According to RPBE//r2SCAN+rVV10, the reaction SiCl4(g) → SiCl3* + Cl* (dissociative adsorption; SiCl3 goes to the Si rest atom and Cl to the Si adatom) at an adatom and the nearest rest atom (bare Si and bare Si) on clean Si(111) (2×2) reconstructed with adatoms (1.54 nm² surface cell) (remark: r2SCAN+rVV10 missed its lab check on barriers; the saddle may be that of another motion) has an activation energy from the adsorbed state of 0.58 eV, an energy of the transition state with respect to the infinitely separated reactants of 0.82 eV, an activation barrier for the reverse reaction of 2.20 eV and an overall kinetic barrier (largest E_later − E_earlier over all pairs of states) of 0.82 eV.
According to r2SCAN+rVV10, the reaction S-H* + WF6 → S-WF5* + HF (first ligand exchange) on zinc-blende ZnS(110), one H2S per top Zn site, one third split into SH and H (surface cell area 1.22 nm²) (remark: this method missed its lab check on barriers; the reference surface relaxed to a lower form) has an activation energy from the adsorbed state of 0.91 eV, a TS energy vs. separated reactants of 0.59 eV, a reverse barrier from the adsorbed products of 0.91 eV and an overall reaction barrier, maximum energy rise from any state to a subsequent state, including product desorption of 0.91 eV.